Relaxed structures from a DFT study of Al on Zr's site next to interstitial H in HfZrO4 (Pc)

They can include metastable forms and reference structures, such as a clean host or a free molecule. Learned potentials proposed many of the starting structures, and made any amorphous part.

A periodic cell (AlHHf24O96Zr23, charge -2), relaxed in HSE06:
145
Lattice="-5.2731 -10.1022 5.0861 -5.25 5.0511 -10.1482 5.2808 -5.0511 -10.1641" pbc="T T T"
Zr -0.197 -1.45 -17.657
O -1.538 -4.844 -16.638
O -1.42 0.138 -16.488
O -0.709 -2.122 -15.755
Hf -2.464 -6.173 -15.287
Hf 0.192 -3.893 -15.315
Hf -2.486 -1.19 -15.201
O -3.819 -5.219 -13.96
O -1.193 -4.856 -14.029
O -3.843 -0.174 -13.968
O -1.171 0.174 -13.969
O -4.552 -7.888 -13.392
O -1.908 -7.209 -13.443
O -4.543 -2.861 -13.431
O 0.702 -2.884 -13.413
O -1.961 -2.15 -13.358
Zr -2.721 -8.889 -12.666
Zr -5.402 -6.236 -12.672
Zr -0.141 -6.216 -12.709
Zr -2.782 -3.865 -12.682
Zr 2.48 -3.87 -12.689
Zr -0.143 -1.207 -12.697
Zr -2.754 1.168 -12.738
O -4.027 -10.334 -11.44
O -1.375 -9.903 -11.381
O -4.041 -5.233 -11.4
O 1.219 -5.238 -11.407
O -1.407 -4.875 -11.439
O 3.826 -4.883 -11.386
O -4.025 -0.211 -11.42
O -1.405 0.175 -11.425
O -3.315 2.205 -11.077
O -3.347 -7.913 -10.852
O -5.988 -7.283 -10.896
O -0.699 -7.247 -10.866
O -3.335 -2.866 -10.859
O 1.918 -2.852 -10.886
O -5.989 -2.237 -10.935
O -0.708 -2.2 -10.871
Hf -5.073 -8.967 -10.179
Hf 0.201 -3.875 -10.151
Hf -5.029 1.185 -10.213
Hf -2.404 -11.254 -10.122
Hf 0.254 -8.906 -10.084
Hf 2.856 -6.284 -10.1
Hf -2.434 -6.231 -10.144
Hf -5.08 -3.864 -10.129
Hf -2.434 -1.165 -10.142
O -6.24 0.022 -9.052
O -3.805 -10.271 -8.886
O -1.135 -9.943 -8.856
O -3.802 -5.225 -8.865
O 1.49 -5.236 -8.876
O 4.154 -5.043 -8.855
O -6.43 -4.893 -8.853
O -1.166 -4.887 -8.9
O -3.756 -0.07 -8.864
O -1.146 0.152 -8.907
O -4.253 2.581 -8.824
O -7.169 -7.252 -8.378
O -1.908 -7.249 -8.353
O 0.718 -2.874 -8.352
O -4.541 -2.832 -8.36
O -7.168 -2.228 -8.351
O -1.92 -12.273 -8.302
O -4.562 -7.924 -8.348
O 0.753 -7.907 -8.28
O 3.37 -7.486 -8.27
O -1.919 -2.185 -8.348
Zr -0.112 -11.294 -7.571
Zr -2.791 -8.913 -7.602
Zr -5.436 -6.262 -7.566
Zr -0.14 -6.241 -7.606
Zr -8.044 -3.873 -7.559
Zr -2.798 -3.85 -7.6
Zr 2.506 -3.882 -7.597
Zr -0.144 -1.171 -7.624
Zr -5.432 -1.142 -7.616
Zr -2.874 1.242 -7.533
Al 2.281 -8.842 -7.443
H -4.96 1.551 -7.101
O -1.432 -4.87 -6.357
O -1.409 0.209 -6.356
O -4.051 -10.289 -6.335
O 1.181 -10.209 -6.336
O -1.434 -9.906 -6.316
O -9.372 -5.226 -6.312
O -4.078 -5.23 -6.318
O 1.2 -5.221 -6.341
O -6.734 -4.9 -6.282
O -3.99 -0.317 -6.287
O -0.713 -12.29 -5.789
O -3.361 -7.891 -5.826
O 1.909 -7.899 -5.828
O -5.999 -7.264 -5.767
O -0.729 -7.229 -5.804
O -3.345 -2.897 -5.774
O 1.915 -2.856 -5.825
O -8.668 -2.796 -5.842
O -6.015 -2.184 -5.796
O -0.728 -2.19 -5.834
O -3.287 2.181 -5.695
Hf -2.449 -11.284 -5.073
Hf -5.085 -8.932 -5.062
Hf 0.155 -8.908 -5.064
Hf -2.468 -6.211 -5.079
Hf -5.123 -3.87 -5.053
Hf 0.16 -3.86 -5.092
Hf -2.45 -1.179 -5.083
Hf 0.182 -13.994 -5.017
Hf -7.804 -6.326 -4.95
O -8.94 -5.01 -3.859
O -3.801 -10.279 -3.793
O -1.194 -9.937 -3.79
O -3.806 -5.223 -3.778
O -6.393 -4.903 -3.756
O -1.2 -4.872 -3.839
O -3.836 -0.177 -3.799
O -1.19 0.181 -3.804
O -1.911 -12.337 -3.305
O -4.53 -7.917 -3.272
O -1.919 -7.248 -3.314
O -4.572 -2.858 -3.265
O 0.701 -2.847 -3.338
O -1.932 -2.186 -3.295
O -7.115 -7.256 -3.184
Zr -2.78 -8.901 -2.506
Zr -5.378 -6.231 -2.49
Zr -0.182 -6.238 -2.54
Zr -2.786 -3.846 -2.531
Zr -0.159 -1.185 -2.531
O -1.427 -4.882 -1.322
O -4.051 -10.286 -1.249
O -1.425 -9.941 -1.239
O -4.036 -5.225 -1.197
O -0.768 -2.244 -0.808
O -3.354 -7.89 -0.734
O -5.965 -7.226 -0.677
O -3.363 -2.838 -0.738
Hf -2.455 -11.286 0.017
Hf -5.079 -8.915 0.01
Hf -2.439 -6.178 0.06
O -3.82 -10.264 1.284
O -3.678 -5.095 1.361
O -4.555 -7.885 1.781

A periodic cell (AlHHf24O96Zr23, charge -1, net moment 1 μB), relaxed in HSE06:
145
Lattice="-5.2731 -10.1022 5.0861 -5.25 5.0511 -10.1482 5.2808 -5.0511 -10.1641" pbc="T T T"
Al -0.478 -1.194 -17.501
O -1.4 -4.888 -16.485
O -1.448 0.117 -16.481
O -0.733 -2.201 -15.937
Hf -2.436 -6.255 -15.218
Hf 0.198 -3.887 -15.245
Hf -2.475 -1.203 -15.189
O -3.811 -5.23 -13.955
O -1.184 -4.877 -13.954
O -1.189 0.179 -13.962
O -3.819 -0.171 -13.935
O -4.533 -7.896 -13.44
O -1.902 -7.25 -13.43
O -4.549 -2.873 -13.417
O 0.699 -2.879 -13.395
O -1.933 -2.185 -13.401
Zr -2.781 -8.95 -12.707
Zr -5.399 -6.246 -12.684
Zr -0.133 -6.226 -12.682
Zr -2.774 -3.881 -12.674
Zr 2.481 -3.868 -12.673
Zr -0.161 -1.201 -12.689
Zr -2.769 1.202 -12.681
O -4.173 -10.34 -11.557
O -1.43 -9.937 -11.426
O -4.037 -5.241 -11.402
O 1.223 -5.236 -11.387
O -1.413 -4.882 -11.404
O 3.858 -4.867 -11.376
O -4.049 -0.165 -11.402
O -1.421 0.182 -11.415
O -3.354 -7.947 -10.879
O -5.991 -7.282 -10.906
O -0.715 -7.257 -10.876
O 1.911 -2.854 -10.877
O -3.344 -2.84 -10.877
O -5.981 -2.187 -10.874
O -0.727 -2.192 -10.871
O -3.353 2.216 -10.866
Hf -2.46 -11.277 -10.155
Hf -5.088 -8.985 -10.208
Hf -5.097 1.188 -10.18
Hf 0.192 -8.927 -10.146
Hf -2.45 -6.258 -10.149
Hf 2.869 -6.232 -10.08
Hf -5.065 -3.852 -10.138
Hf 0.185 -3.871 -10.142
Hf -2.452 -1.146 -10.117
O -3.836 -10.286 -8.932
O -1.194 -9.933 -8.893
O -3.81 -5.216 -8.884
O 1.467 -5.208 -8.87
O -6.439 -4.874 -8.9
O -1.182 -4.885 -8.882
O -3.855 -0.057 -8.873
O -1.157 0.135 -8.909
O -6.452 0.255 -8.868
O 4.188 -4.968 -8.805
H -4.083 3.392 -8.627
O -4.545 -7.924 -8.385
O -7.169 -2.153 -8.351
O -1.932 -12.277 -8.337
O 0.702 -7.92 -8.343
O -7.187 -7.218 -8.339
O -1.925 -7.238 -8.344
O 0.709 -2.87 -8.342
O -4.537 -2.829 -8.348
O -1.934 -2.176 -8.339
O -4.617 2.633 -8.322
O 3.319 -7.192 -8.225
Zr -0.151 -11.304 -7.601
Zr -2.796 -8.924 -7.625
Zr 2.478 -8.91 -7.596
Zr -5.383 -6.241 -7.64
Zr -0.148 -6.235 -7.6
Zr -2.777 -3.861 -7.596
Zr 2.495 -3.867 -7.601
Zr -8.049 -3.845 -7.615
Zr -0.152 -1.175 -7.617
Zr -5.397 -1.122 -7.584
Zr -2.854 1.243 -7.486
O -4.051 -10.29 -6.36
O -9.302 -5.226 -6.385
O -6.636 -4.842 -6.367
O 1.212 -10.282 -6.337
O -1.416 -9.923 -6.344
O -4.033 -5.251 -6.34
O 1.201 -5.239 -6.321
O -1.409 -4.879 -6.336
O -1.377 0.178 -6.319
O -3.993 -0.323 -6.236
O -5.944 -7.266 -5.852
O -0.713 -12.312 -5.806
O -3.336 -7.921 -5.813
O 1.897 -7.926 -5.78
O -0.715 -7.251 -5.801
O -3.305 -2.904 -5.771
O 1.921 -2.866 -5.801
O -8.623 -2.838 -5.845
O -5.975 -2.2 -5.789
O -0.708 -2.202 -5.807
O -3.346 2.161 -5.682
Hf -2.439 -11.291 -5.083
Hf -5.086 -8.946 -5.071
Hf 0.171 -8.937 -5.074
Hf -7.627 -6.207 -5.129
Hf -2.454 -6.235 -5.073
Hf -5.055 -3.864 -5.07
Hf 0.174 -3.872 -5.069
Hf -2.438 -1.178 -5.06
Hf 0.191 -14.027 -5.039
O -8.905 -5.099 -3.96
O -3.808 -10.283 -3.821
O -1.192 -9.941 -3.809
O -3.791 -5.228 -3.796
O -6.37 -4.886 -3.814
O -1.184 -4.88 -3.8
O -3.821 -0.182 -3.758
O -1.191 0.186 -3.786
O -1.921 -12.309 -3.29
O -4.551 -7.928 -3.288
O -7.197 -7.206 -3.313
O -1.918 -7.243 -3.273
O 0.711 -2.858 -3.272
O -1.917 -2.191 -3.26
O -4.542 -2.861 -3.248
Zr -2.781 -8.926 -2.54
Zr -5.426 -6.258 -2.536
Zr -0.155 -6.242 -2.533
Zr -2.79 -3.855 -2.517
Zr -0.155 -1.176 -2.532
O -4.032 -10.287 -1.275
O -1.412 -9.921 -1.267
O -4.059 -5.225 -1.252
O -1.408 -4.862 -1.248
O -3.364 -7.893 -0.742
O -6.014 -7.26 -0.737
O -3.337 -2.858 -0.672
O -0.735 -2.2 -0.743
Hf -2.452 -11.276 -0.003
Hf -5.095 -8.935 -0.009
Hf -2.467 -6.225 0.014
O -3.828 -10.266 1.242
O -3.834 -5.224 1.28
O -4.563 -7.905 1.775

A periodic cell (AlHHf24O96Zr23, charge +1, net moment 1 μB), relaxed in HSE06:
145
Lattice="-5.2731 -10.1022 5.0861 -5.25 5.0511 -10.1482 5.2808 -5.0511 -10.1641" pbc="T T T"
Al -0.32 -1.051 -17.415
O -1.419 0.15 -16.452
O -1.401 -4.917 -16.439
O -0.76 -2.215 -16.044
Hf -2.443 -6.285 -15.181
Hf 0.171 -3.855 -15.213
Hf -2.472 -1.207 -15.189
O -3.809 -5.238 -13.943
O -1.172 -4.887 -13.935
O -3.805 -0.168 -13.927
O -1.175 0.175 -13.94
O -4.536 -7.922 -13.424
O -1.894 -7.264 -13.421
O -4.543 -2.871 -13.408
O 0.717 -2.85 -13.437
O -1.9 -2.204 -13.433
Zr -2.778 -8.952 -12.699
Zr -5.394 -6.25 -12.675
Zr -0.128 -6.245 -12.679
Zr -2.767 -3.879 -12.671
Zr 2.489 -3.854 -12.692
Zr -0.151 -1.179 -12.672
Zr -2.769 1.205 -12.661
O -4.144 -10.316 -11.512
O -1.419 -9.938 -11.417
O -4.028 -5.241 -11.403
O 1.234 -5.225 -11.414
O -1.401 -4.877 -11.395
O 3.862 -4.844 -11.382
O -4.056 -0.166 -11.382
O -1.42 0.191 -11.391
O -3.344 -7.936 -10.875
O -5.982 -7.259 -10.884
O -0.713 -7.259 -10.881
O -3.342 -2.833 -10.882
O 1.896 -2.84 -10.909
O -5.984 -2.191 -10.866
O -0.733 -2.173 -10.865
O -3.38 2.226 -10.843
Hf -2.461 -11.28 -10.159
Hf -5.077 -8.933 -10.152
Hf 0.194 -8.939 -10.173
Hf 2.802 -6.205 -10.181
Hf -5.066 -3.868 -10.153
Hf 0.182 -3.854 -10.151
Hf -5.125 1.19 -10.175
Hf -2.44 -6.251 -10.146
Hf -2.46 -1.146 -10.115
O -3.812 -10.27 -8.917
O -1.167 -9.913 -8.879
O -3.806 -5.214 -8.881
O 1.457 -5.178 -8.896
O -6.438 -4.866 -8.891
O -1.188 -4.857 -8.873
O -1.16 0.18 -8.867
O 4.188 -5.091 -8.773
O -3.818 0.014 -8.848
O -6.432 0.232 -8.822
H -4.22 3.302 -8.705
O -1.924 -12.278 -8.367
O -4.52 -7.905 -8.364
O 0.806 -7.872 -8.358
O 2.993 -7.286 -8.372
O -4.53 -2.82 -8.375
O -7.177 -7.224 -8.331
O -1.864 -7.243 -8.349
O 0.713 -2.862 -8.346
O -7.181 -2.154 -8.33
O -1.935 -2.15 -8.332
O -4.77 2.604 -8.303
Zr -0.168 -11.319 -7.594
Zr -2.772 -8.92 -7.612
Zr -5.384 -6.227 -7.626
Zr -0.154 -6.182 -7.589
Zr -8.054 -3.853 -7.601
Zr -2.772 -3.855 -7.608
Zr 2.498 -3.877 -7.594
Zr -5.402 -1.188 -7.567
Zr -0.131 -1.191 -7.609
Zr 2.47 -9.059 -7.526
Zr -2.714 1.208 -7.527
O -4.044 -10.275 -6.353
O -9.305 -5.236 -6.364
O -6.638 -4.843 -6.36
O 1.198 -10.307 -6.322
O -1.415 -9.93 -6.331
O -4.02 -5.232 -6.338
O 1.219 -5.238 -6.317
O -1.399 -4.859 -6.33
O -4.055 -0.154 -6.319
O -1.41 0.18 -6.324
O -0.721 -12.331 -5.81
O 1.902 -7.95 -5.76
O -3.333 -7.909 -5.806
O -5.954 -7.256 -5.83
O -0.706 -7.248 -5.817
O -8.63 -2.864 -5.811
O 1.919 -2.854 -5.812
O -3.346 -2.839 -5.821
O -5.976 -2.211 -5.795
O -0.711 -2.186 -5.794
O -3.367 2.195 -5.78
Hf -2.437 -11.297 -5.076
Hf -5.072 -8.932 -5.071
Hf 0.167 -8.928 -5.051
Hf -7.648 -6.197 -5.132
Hf -2.44 -6.235 -5.066
Hf -5.057 -3.881 -5.067
Hf 0.185 -3.859 -5.055
Hf -2.458 -1.181 -5.055
Hf 0.182 -14.046 -5.017
O -8.93 -5.143 -3.919
O -3.809 -10.287 -3.812
O -1.192 -9.954 -3.796
O -3.788 -5.224 -3.8
O -6.381 -4.909 -3.809
O -1.175 -4.879 -3.791
O -3.824 -0.163 -3.794
O -1.192 0.188 -3.793
O -1.902 -12.349 -3.306
O -4.555 -7.919 -3.282
O -7.238 -7.238 -3.289
O -1.911 -7.249 -3.276
O -4.539 -2.858 -3.286
O 0.715 -2.854 -3.265
O -1.922 -2.182 -3.287
Zr -2.78 -8.928 -2.536
Zr -5.407 -6.25 -2.529
Zr -0.15 -6.243 -2.522
Zr -2.782 -3.854 -2.527
Zr -0.154 -1.176 -2.535
O -4.046 -10.275 -1.262
O -1.415 -9.923 -1.263
O -4.059 -5.233 -1.255
O -1.419 -4.863 -1.229
O -6.021 -7.278 -0.756
O -3.388 -2.835 -0.762
O -0.777 -2.207 -0.759
O -3.364 -7.891 -0.736
Hf -2.452 -11.273 0.01
Hf -5.083 -8.925 0.012
Hf -2.461 -6.242 0.017
O -3.828 -10.27 1.259
O -3.843 -5.239 1.282
O -4.559 -7.909 1.783

A periodic cell (AlHHf24O96Zr23), relaxed in HSE06:
145
Lattice="-5.2731 -10.1022 5.0861 -5.25 5.0511 -10.1482 5.2808 -5.0511 -10.1641" pbc="T T T"
Al -0.475 -1.19 -17.5
O -1.408 -4.876 -16.475
O -1.453 0.114 -16.474
O -0.732 -2.202 -15.935
Hf -2.447 -6.247 -15.216
Hf 0.178 -3.861 -15.209
Hf -2.482 -1.198 -15.18
O -3.812 -5.226 -13.953
O -1.188 0.182 -13.951
O -1.182 -4.875 -13.945
O -3.817 -0.164 -13.926
O -4.532 -7.896 -13.442
O -1.899 -7.257 -13.438
O -4.546 -2.866 -13.416
O 0.71 -2.871 -13.407
O -1.923 -2.187 -13.398
Zr -2.787 -8.951 -12.703
Zr -5.404 -6.248 -12.684
Zr -0.139 -6.235 -12.678
Zr -2.777 -3.879 -12.671
Zr 2.493 -3.869 -12.672
Zr -0.157 -1.189 -12.683
Zr -2.767 1.207 -12.669
O -4.182 -10.342 -11.558
O -1.434 -9.947 -11.428
O -4.04 -5.241 -11.403
O 1.226 -5.235 -11.403
O -1.413 -4.88 -11.4
O 3.863 -4.87 -11.377
O -4.047 -0.169 -11.385
O -1.414 0.187 -11.397
O -3.356 -7.948 -10.88
O -5.996 -7.283 -10.906
O -0.719 -7.259 -10.881
O 1.909 -2.851 -10.888
O -3.343 -2.839 -10.876
O -5.982 -2.189 -10.874
O -0.723 -2.184 -10.861
O -3.353 2.221 -10.857
Hf -2.47 -11.289 -10.167
Hf -5.09 -8.983 -10.205
Hf -5.091 1.192 -10.169
Hf 0.192 -8.921 -10.136
Hf -2.452 -6.258 -10.147
Hf 2.873 -6.234 -10.077
Hf -5.072 -3.861 -10.148
Hf 0.188 -3.877 -10.15
Hf -2.45 -1.156 -10.121
O -3.834 -10.287 -8.935
O -1.191 -9.935 -8.893
O -3.809 -5.211 -8.883
O 1.468 -5.207 -8.875
O -6.435 -4.874 -8.896
O -1.183 -4.876 -8.878
O -3.804 -0.007 -8.851
O -6.418 0.23 -8.851
O -1.158 0.177 -8.87
O 4.189 -4.971 -8.8
H -4.008 3.262 -8.512
O -1.929 -12.287 -8.357
O -4.544 -7.922 -8.382
O -4.533 -2.819 -8.367
O 0.704 -7.912 -8.343
O -7.185 -7.215 -8.332
O -1.923 -7.234 -8.346
O 0.71 -2.872 -8.346
O -7.172 -2.16 -8.348
O -1.931 -2.159 -8.334
O -4.625 2.551 -8.269
O 3.33 -7.199 -8.231
Zr -0.154 -11.297 -7.598
Zr -2.791 -8.924 -7.632
Zr 2.48 -8.908 -7.587
Zr -5.379 -6.241 -7.634
Zr -0.148 -6.231 -7.597
Zr -2.771 -3.862 -7.607
Zr 2.499 -3.871 -7.599
Zr -8.051 -3.847 -7.613
Zr -5.412 -1.168 -7.577
Zr -0.13 -1.196 -7.613
Zr -2.712 1.206 -7.532
O -4.047 -10.282 -6.361
O -9.295 -5.229 -6.379
O -6.636 -4.83 -6.364
O 1.206 -10.279 -6.334
O -1.418 -9.922 -6.343
O -4.03 -5.228 -6.337
O 1.197 -5.232 -6.317
O -1.416 -4.86 -6.328
O -4.047 -0.163 -6.324
O -1.403 0.174 -6.325
O -0.717 -12.317 -5.812
O -3.341 -7.91 -5.817
O 1.894 -7.918 -5.78
O -5.95 -7.253 -5.839
O -0.718 -7.243 -5.801
O 1.912 -2.855 -5.808
O -8.621 -2.839 -5.841
O -3.342 -2.842 -5.81
O -5.971 -2.186 -5.795
O -0.713 -2.187 -5.798
O -3.344 2.166 -5.76
Hf -2.439 -11.292 -5.083
Hf -5.073 -8.931 -5.077
Hf 0.168 -8.931 -5.071
Hf -7.646 -6.186 -5.144
Hf -2.45 -6.23 -5.069
Hf -5.06 -3.865 -5.064
Hf 0.173 -3.866 -5.063
Hf -2.457 -1.177 -5.054
Hf 0.192 -14.028 -5.032
O -8.91 -5.116 -3.945
O -3.813 -10.281 -3.82
O -1.195 -9.939 -3.807
O -3.786 -5.212 -3.796
O -6.371 -4.908 -3.817
O -1.182 -4.875 -3.792
O -3.825 -0.176 -3.789
O -1.19 0.186 -3.794
O -1.922 -12.313 -3.294
O -4.554 -7.912 -3.29
O -7.224 -7.236 -3.297
O -1.919 -7.24 -3.272
O -4.539 -2.856 -3.256
O 0.714 -2.854 -3.267
O -1.921 -2.185 -3.279
Zr -2.783 -8.922 -2.538
Zr -5.404 -6.237 -2.526
Zr -0.155 -6.24 -2.526
Zr -2.781 -3.848 -2.509
Zr -0.154 -1.175 -2.534
O -4.046 -10.274 -1.27
O -1.419 -9.922 -1.265
O -4.061 -5.222 -1.25
O -1.409 -4.859 -1.237
O -6.019 -7.279 -0.762
O -3.363 -7.885 -0.74
O -3.339 -2.854 -0.676
O -0.733 -2.204 -0.746
Hf -2.452 -11.278 0.003
Hf -5.083 -8.921 0.009
Hf -2.462 -6.223 0.018
O -3.827 -10.265 1.248
O -3.823 -5.216 1.281
O -4.558 -7.898 1.773

A periodic cell (AlHHf24O96Zr23, charge -1, net moment 1 μB), relaxed in HSE06:
145
Lattice="-5.2731 -10.1022 5.0861 -5.25 5.0511 -10.1482 5.2808 -5.0511 -10.1641" pbc="T T T"
Zr -0.198 -1.217 -17.718
O -1.532 -4.826 -16.639
O -1.423 0.182 -16.478
O -0.692 -2.129 -15.867
Hf -2.46 -6.174 -15.291
Hf 0.188 -3.888 -15.312
Hf -2.461 -1.196 -15.214
O -3.817 -5.231 -13.963
O -1.19 -4.868 -14.03
O -3.816 -0.168 -13.961
O -1.168 0.176 -13.951
O 0.724 -2.87 -13.456
O -4.557 -7.93 -13.417
O -1.922 -7.226 -13.431
O -4.535 -2.861 -13.438
O -1.93 -2.173 -13.396
Zr -2.765 -8.914 -12.684
Zr -5.401 -6.241 -12.682
Zr -0.149 -6.231 -12.712
Zr -2.777 -3.872 -12.694
Zr 2.488 -3.88 -12.688
Zr -0.13 -1.208 -12.697
Zr -2.754 1.178 -12.691
O -4.053 -10.294 -11.413
O -1.412 -9.934 -11.408
O -4.037 -5.232 -11.413
O 1.219 -5.242 -11.419
O -1.403 -4.88 -11.444
O 3.848 -4.892 -11.386
O -4.021 -0.209 -11.423
O -1.396 0.181 -11.402
O -3.345 -7.91 -10.878
O -5.978 -7.261 -10.88
O -0.692 -7.253 -10.867
O -3.33 -2.866 -10.875
O 1.921 -2.855 -10.895
O -5.984 -2.231 -10.936
O -0.698 -2.208 -10.887
O -3.318 2.203 -10.922
Hf -2.431 -6.239 -10.157
Hf 0.199 -3.891 -10.164
Hf -5.052 1.147 -10.195
Hf -2.432 -11.29 -10.138
Hf -5.077 -8.937 -10.145
Hf 0.249 -8.912 -10.087
Hf 2.832 -6.307 -10.085
Hf -5.075 -3.865 -10.147
Hf -2.424 -1.187 -10.145
O -6.244 0.002 -9.031
O -3.797 -10.272 -8.882
O -1.137 -9.954 -8.878
O -3.805 -5.234 -8.881
O 1.457 -5.235 -8.882
O -6.436 -4.887 -8.877
O -1.179 -4.883 -8.902
O 4.081 -4.938 -8.858
O -3.718 -0.124 -8.875
O -1.134 0.161 -8.873
O -4.491 2.261 -8.458
O -1.908 -7.251 -8.361
O 0.723 -2.873 -8.363
O -4.534 -2.85 -8.363
O -1.911 -12.297 -8.341
O -4.548 -7.92 -8.349
O 0.742 -7.914 -8.286
O 3.324 -7.394 -8.279
O -7.177 -7.241 -8.349
O -7.165 -2.224 -8.347
O -1.899 -2.191 -8.345
Zr -0.113 -11.276 -7.585
Zr -2.777 -8.918 -7.604
Zr -5.406 -6.243 -7.601
Zr -0.141 -6.239 -7.608
Zr -8.043 -3.861 -7.593
Zr -2.782 -3.863 -7.613
Zr 2.478 -3.866 -7.606
Zr -5.409 -1.158 -7.611
Zr -0.122 -1.194 -7.605
Zr -2.722 1.174 -7.587
Al 2.299 -8.802 -7.455
H -5.09 1.442 -7.283
O -1.42 -4.868 -6.351
O -4.046 -10.287 -6.332
O 1.186 -10.23 -6.336
O -1.426 -9.918 -6.33
O -9.319 -5.229 -6.318
O -4.056 -5.228 -6.332
O 1.207 -5.221 -6.337
O -6.685 -4.865 -6.322
O -3.986 -0.28 -6.304
O -1.385 0.175 -6.326
O -0.716 -12.3 -5.803
O -3.354 -7.9 -5.818
O 1.91 -7.9 -5.83
O -5.974 -7.245 -5.8
O -0.731 -7.236 -5.808
O -3.343 -2.885 -5.783
O -8.646 -2.833 -5.815
O 1.907 -2.844 -5.817
O -6.001 -2.165 -5.789
O -0.717 -2.201 -5.808
O -3.331 2.184 -5.809
Hf 0.176 -13.99 -5.058
Hf -2.451 -11.282 -5.071
Hf -5.075 -8.923 -5.063
Hf 0.165 -8.912 -5.073
Hf -7.722 -6.232 -5.056
Hf -2.462 -6.216 -5.083
Hf -5.099 -3.854 -5.068
Hf 0.176 -3.872 -5.07
Hf -2.448 -1.189 -5.063
O -3.801 -10.272 -3.794
O -1.186 -9.935 -3.802
O -9.078 -5.212 -3.799
O -3.834 -5.23 -3.793
O -6.452 -4.878 -3.795
O -1.203 -4.878 -3.83
O -3.834 -0.18 -3.803
O -1.187 0.172 -3.792
O -1.919 -12.309 -3.285
O -4.549 -7.911 -3.264
O -7.17 -7.252 -3.277
O -1.924 -7.243 -3.306
O -4.568 -2.866 -3.274
O 0.706 -2.866 -3.274
O -1.926 -2.195 -3.267
Zr -2.778 -8.898 -2.508
Zr -5.415 -6.226 -2.51
Zr -0.172 -6.244 -2.542
Zr -2.797 -3.869 -2.535
Zr -0.163 -1.19 -2.513
O -1.417 -9.939 -1.257
O -1.423 -4.87 -1.306
O -4.041 -10.283 -1.247
O -4.055 -5.239 -1.213
O -3.351 -7.898 -0.717
O -5.995 -7.264 -0.732
O -3.357 -2.853 -0.746
O -0.725 -2.214 -0.726
Hf -2.452 -11.279 0.013
Hf -5.073 -8.92 0.016
Hf -2.443 -6.183 0.062
O -3.827 -10.271 1.283
O -3.677 -5.09 1.352
O -4.549 -7.881 1.783
